Simulation summary

| Compound | Case | Theory | Remark | Core-level As 3d5/2 binding-energy shift (relative to the substrate's own line) [eV] |
|---|---|---|---|---|
| bare GaAs(110) surface | surface As atom (bonded to 3 Ga, and to Si of the adsorbate; 0.4 Å below the adsorbate-free surface's top heavy atom) beside reacted SiH2I2 (split into H2ISi (on As) and I (on Ga)), at a coverage of 0.74/nm² | PBEsol ΔSCF on r²SCAN+rVV10 geometries | its lab check passed, but had no case like this; other products may be lower | 0.51 |